Computed values

Calculations on V<sub>Hf</sub>–S<sub>O</sub> in monoclinic HfO<sub>2</sub> (charge -1, spin 1/2, on the O site with 3 Hf at a mean 2.08 Å, about C1 symmetry, nucleus: Hf with 6 O at 1.96 to 2.24 Å and 1 S at 2.77 Å, 2.77 Å from the atom with the most spin) with r²SCAN on HSE06 geometries (remark: this charge is never the stable one) yield a spin density integrated over the atom's Voronoi cell of 0.000 electrons.

With r2SCAN meta-GGA, we obtain for an O atom (bonded to 3 In and 1 Ga; 2.74 Å from the defect) at an O vacancy holding two H (charge +2; as one H on metal and a hydroxyl; the missing O was bonded to 2 Ga and 1 Zn; nearest metals Ga at 1.8 Å, Zn at 1.9 Å, Ga at 2.8 Å, Ga at 3.2 Å and In at 3.5 Å) in amorphous multicomponent oxide with In, Ga and Zn cations in a mole ratio of 10:1:1 (remark: such values missed their lab check; a learned potential made the glass) a ¹⁷O quadrupole coupling constant (C_Q) of -2.69 MHz and an EFG tensor asymmetry of 0.44.

Calculations on the Co<sub>Hf</sub> defect in ordered Hf<sub>0.5</sub>Zr<sub>0.5</sub>O<sub>2</sub> in Pc (polar orthorhombic phase, Hf and Zr in alternate (001) planes, charge -1, spin 2, about C1 symmetry, nucleus: Hf with 7 O at 2.02 to 2.31 Å, 3.7 Å from the atom with the most spin) with PBEsol on HSE06 geometries (remark: hardly checked against measurements for such a metal; the isotropic part lacks core polarization) yield a ¹⁷⁷Hf isotropic hyperfine parameter a<sub>iso</sub> of 2.66 MHz and a dipolar ¹⁷⁷Hf hyperfine coupling constant T (A∥ = a<sub>iso</sub> + 2T) of 0.52 MHz.

Calculations on the gas-phase ligand-exchange reaction BHBr<sub>2</sub> + AlH<sub>3</sub> → BH<sub>2</sub>Br + AlH<sub>2</sub>Br with ωB97M-V//ωB97X-D3(BJ) (remark: not checked against measurements) yield an enthalpy change from reactants to products at 298 K of -85.2 kJ/mol, a reaction Gibbs energy Δ<sub>r</sub>G at 100 °C and 1 bar of -89.7 kJ/mol, a reaction Gibbs energy Δ<sub>r</sub>G at 200 °C and 1 bar of -90.9 kJ/mol, a reaction Gibbs energy Δ<sub>r</sub>G at 300 °C and 1 bar of -92.1 kJ/mol and a reaction Gibbs energy Δ<sub>r</sub>G at 400 °C and 1 bar of -93.3 kJ/mol.

Calculations on an In atom (bonded to 5 O; 2.32 Å from the defect) at an O vacancy with one H 4.3 Å away (charge -1; as H on metal; the missing O was bonded to 2 In and 1 Ga; the metals nearest to the vacant site are In at 1.8 Å, In at 2.0 Å, In at 2.2 Å, In at 2.3 Å and In at 3.8 Å) in a-InGaO (In:Ga = 2:1) with HSE06 on r²SCAN geometries (remark: such values missed their lab check, which had only other elements; a learned potential made the glass; it may ionize in a larger cell; metals trap two of the electrons, and in HSE06 such forms are almost never as stable as charge +1) yield a ¹¹⁵In quadrupolar coupling constant C_Q of 205 MHz.

With DD-r²SCAN + one-dimensional multiphonon theory with HSE06 coupling, we obtain for the C<sub>Al</sub> defect in α-Al<sub>2</sub>O<sub>3</sub> (M<sub>tot</sub> = 0 μ_B at q = +1, M<sub>tot</sub> = 1 μ_B at q = 0) (remark: such values missed their lab check badly, and real capture can be far faster) a hole capture cross section by direct multiphonon emission at 300 K for the defect in charge state 0 of 4.9e-24 cm².

Calculations on the recoil ejection of O from the surface of initially bare cubic TaN(100), then modified (added O: 2.6 per nm²) (individual trajectory of oxygen recoiling perpendicularly outward from the very top of the slab, initial kinetic energy 9.244 eV, 1 O–Ta bond to the surface, 0 K, 0.77 nm² cell) with r²SCAN molecular dynamics yield a spin moment inside the atomic spheres of the oxygen at 5.46 fs of 0.00 μB, a spin moment inside the atomic spheres of the oxygen at 12.84 fs of 0.96 μB, a spin moment inside the atomic spheres of the oxygen at 23.18 fs of 1.20 μB, a spin moment inside the atomic spheres of the oxygen at 34.46 fs of 1.31 μB and a spin moment inside the atomic spheres of the oxygen at 50.81 fs of 1.37 μB.

With HSE06 hybrid DFT, we obtain for H<sub>i</sub>–F<sub>O</sub> in quartz (O<sub>2</sub>Si) in P3<sub>2</sub>21 (M<sub>tot</sub> = 1 μ_B at q = +1, M<sub>tot</sub> = 0 μ_B at q = 0) (remark: one charge is never the lowest (negative U)) a trap level E<sub>t</sub> − E<sub>v</sub> (1+/0) of 1.19 eV and a trap depth E<sub>c</sub> − E<sub>t</sub> (1+/0) of 6.63 eV.